r2SCAN meta-GGA run on In5Ga2As3Sb4 (Cm), neutral Ga vacancy (next to 3 As and 1 Sb), 42-atom cell finished: average outward displacement of the defect's nearest neighbors = -0.494 Å, maximum host-atom displacement = 2.131 Å
r2SCAN meta-GGA run on orthorhombic ordered Mg0.875Zn0.125O (#47), neutral V_O (site 3 of 4), 32 atoms/cell finished: average outward displacement of the defect's nearest neighbors = -0.047 Å, maximum host-atom displacement = 0.286 Å
r2SCAN meta-GGA run on CdZn3S4 (R3m), neutral Zn vacancy (site 1 of 3), 32-atom cell finished: average outward displacement of the defect's nearest neighbors = -0.030 Å, maximum host-atom displacement = 0.202 Å
r2SCAN+D3(BJ) run on trigonal ordered WS0.5SeTe0.5 (#156), neutral Se_W (next to 3 S and 3 Se), 24 atoms/cell finished: average outward displacement of the defect's nearest neighbors = 0.097 Å, maximum host-atom displacement = 0.171 Å
DFT (PBEsol) run on CrFe5Al4 (P4/mmm), neutral Al vacancy (8-fold site), 40-atom cell finished: average outward displacement of the defect's nearest neighbors = -0.172 Å, maximum host-atom displacement = 0.217 Å
r2SCAN meta-GGA run on Ti6Cu5Al (P4mm), neutral Al-on-Ti antisite (site 5 of 6), 48-atom cell (remark: doubtful: the result may have an error that comes from the set-up or the analysis) finished: average outward displacement of the defect's nearest neighbors = -0.018 Å
r2SCAN meta-GGA run on SnGePbSi5 (Cm), neutral Sn-on-Si antisite (site 3 of 3), 32-atom cell finished: average outward displacement of the defect's nearest neighbors = 0.179 Å, maximum host-atom displacement = 0.182 Å
r2SCAN+D3(BJ) run on trigonal PtZr2S6 (#164), neutral Zr_Pt, 36 atoms/cell finished: average outward displacement of the defect's nearest neighbors = 0.177 Å, maximum host-atom displacement = 0.285 Å
r2SCAN meta-GGA run on tetragonal MnCu2SbS4 (#121), neutral V_Mn, 32 atoms/cell finished: average outward displacement of the defect's nearest neighbors = -0.027 Å, maximum host-atom displacement = 0.157 Å
r2SCAN meta-GGA run on tetragonal Pd3ScMg2 (#123), neutral V_Pd (next to 4 Mg, 6 Pd and 4 Sc), 24 atoms/cell finished: average outward displacement of the defect's nearest neighbors = -0.007 Å, maximum host-atom displacement = 0.084 Å
r2SCAN meta-GGA run on cubic BaSi2, neutral V_Ba, 48 atoms/cell finished: average outward displacement of the defect's nearest neighbors = -0.007 Å, maximum host-atom displacement = 0.114 Å
r2SCAN meta-GGA run on orthorhombic Al9WNbTa (#42), neutral Ta_Al (next to 8 Al, 1 Nb, 1 Ta and 2 W), 36 atoms/cell finished: average outward displacement of the defect's nearest neighbors = 0.008 Å, maximum host-atom displacement = 0.060 Å
r2SCAN meta-GGA run on SrGeV2O8 (P-3), neutral V vacancy, 36-atom cell finished: average outward displacement of the defect's nearest neighbors = -0.775 Å, maximum host-atom displacement = 2.729 Å
HSE06 hybrid DFT run on Al2S3 (I41md), neutral Al vacancy, 40-atom cell finished: average outward displacement of the defect's nearest neighbors = -0.400 Å, maximum host-atom displacement = 1.040 Å
HSE06 hybrid DFT run on orthorhombic ordered Ge0.2Si0.8O2 (#22), neutral V_O (site 2 of 3), 30 atoms/cell finished: average outward displacement of the defect's nearest neighbors = -0.193 Å, maximum host-atom displacement = 0.211 Å
HSE06 hybrid DFT run on trigonal Al6N5P (#157), neutral V_N (site 2 of 2), 36 atoms/cell finished: average outward displacement of the defect's nearest neighbors = -0.029 Å, maximum host-atom displacement = 0.141 Å
r2SCAN meta-GGA run on CaF2-type NiSi2, neutral V_Ni, 24 atoms/cell finished: average outward displacement of the defect's nearest neighbors = -0.076 Å, maximum host-atom displacement = 0.152 Å
r2SCAN meta-GGA run on tetragonal In3Pd12Pt (#123), neutral V_Pd (site 5 of 5), 32 atoms/cell finished: average outward displacement of the defect's nearest neighbors = -0.033 Å, maximum host-atom displacement = 0.058 Å
DFT (PBEsol) run on UAs (Fm-3m), neutral As vacancy, 32-atom cell finished: average outward displacement of the defect's nearest neighbors = -0.141 Å, maximum host-atom displacement = 0.141 Å
r2SCAN meta-GGA run on trigonal TiZr5N6 (#164), neutral Ti_Zr (site 1 of 3), 36 atoms/cell finished: average outward displacement of the defect's nearest neighbors = -0.054 Å, maximum host-atom displacement = 0.093 Å
DFT (PBEsol) run on orthorhombic CuMgPI (#25), neutral V_P, 32 atoms/cell finished: average outward displacement of the defect's nearest neighbors = 1.081 Å, maximum host-atom displacement = 1.424 Å
DFT (PBEsol) run on orthorhombic HfGe2 (#63), neutral V_Ge (8-fold site), 30 atoms/cell finished: average outward displacement of the defect's nearest neighbors = -0.065 Å, maximum host-atom displacement = 0.194 Å
r2SCAN meta-GGA run on MnFeSi (P3m1), neutral Mn-on-Fe antisite (next to 2 Mn and 6 Si), 36-atom cell (remark: not the ground state; doubtful) finished: average outward displacement of the defect's nearest neighbors = 0.057 Å, maximum host-atom displacement = 0.069 Å
r2SCAN meta-GGA run on tetragonal Ga4Ru4Ba3 (#121), neutral V_Ru, 33 atoms/cell finished: average outward displacement of the defect's nearest neighbors = 0.139 Å, maximum host-atom displacement = 0.303 Å
r2SCAN meta-GGA run on monoclinic GeSi5C5Sn (#3), neutral V_C (site 2 of 3), 24 atoms/cell finished: average outward displacement of the defect's nearest neighbors = -0.003 Å, maximum host-atom displacement = 0.359 Å
r2SCAN meta-GGA run on TlAsTe2 (R3m), neutral As-on-Te antisite (site 2 of 2), 28-atom cell finished: average outward displacement of the defect's nearest neighbors = -0.282 Å, maximum host-atom displacement = 0.347 Å
DFT (PBEsol) run on orthorhombic TiUCsTe5 (#51), neutral V_Cs, 32 atoms/cell finished: average outward displacement of the defect's nearest neighbors = -0.020 Å, maximum host-atom displacement = 0.058 Å
r2SCAN+rVV10 run on Pt4SSe4Te3 (Cm), neutral Pt vacancy (next to 5 Se and 1 Te), 24-atom cell finished: average outward displacement of the defect's nearest neighbors = 0.002 Å, maximum host-atom displacement = 0.476 Å
r2SCAN meta-GGA run on Cu3PSe4 (P-43m), neutral Se-on-P antisite, 32-atom cell finished: average outward displacement of the defect's nearest neighbors = 0.269 Å, maximum host-atom displacement = 0.269 Å
r2SCAN meta-GGA run on tetragonal Tl5Te3 (#140), neutral Tl_Te (8-fold site), 32 atoms/cell finished: average outward displacement of the defect's nearest neighbors = 0.155 Å, maximum host-atom displacement = 0.410 Å
r2SCAN+rVV10 run on orthorhombic Sn7CdO8 (#25), neutral V_O (site 2 of 5), 32 atoms/cell finished: average outward displacement of the defect's nearest neighbors = 0.163 Å, maximum host-atom displacement = 0.358 Å
DFT (PBEsol) run on tetragonal Ni2Rh5 (#139), neutral Ni_Rh (site 1 of 3), 35 atoms/cell finished: average outward displacement of the defect's nearest neighbors = -0.015 Å, maximum host-atom displacement = 0.016 Å